First-principles data

tetragonal tantalum dioxide (100)/cubic zinc selenide (110) was studied in r2SCAN+rVV10, where its minimum interfacial distance equals 2.06 Å and its interfacial dipole shift equals 0.0619 eV. Fd-3m LaPt2(110) on R-3m B6O(01-12), fit 2 was studied in r2SCAN+rVV10, where its minimum interfacial distance equals 2.14 Å and its interfacial dipole shift equals -1.77 eV. Within r2SCAN+rVV10, cubic aluminum(100)/cubic strontium sulfide (100) is found to have a minimum interfacial distance of 2.52 Å and an interfacial dipole shift of 1.56 eV. Fm-3m LiBr(100) on Cmc21 Bi2SiO5(100) was studied in r2SCAN+rVV10, where its minimum interfacial distance equals 1.94 Å and its interfacial dipole shift equals -0.274 eV.